When the gas-phase ion-pair formation e⁻ + MnEt(CO)4 → MnEt(CO)3⁻ + CO⁺ + e⁻ is calculated with r2SCAN-D4//ωB97X-D3(BJ) (remark: not checked against measurements; the double hybrid and the other functionals disagree), the thermochemical threshold at 0 K is 13.72 eV.